Calculated properties

At the GGA-PBEsol level, BaCdN2C2S2Cl2 (Pm, No. 6) shows an average distance from the Cd site to its 11 nearest neighbors of 3.169 angstrom.